DFT results

[HSE06] Li3BN2 (space group No. 14), oxygen substitutional on nitrogen (O_N), site multiplicity 4, Wyckoff letter e, coordinates 0.49 0.2 0.13: (+1/0) charge transition level above the VBM = 3.40 eV, (+1/0) charge transition level below the CBM = 1.30 eV, (0/-1) charge transition level above the VBM = 3.55 eV, (0/-1) charge transition level below the CBM = 1.15 eV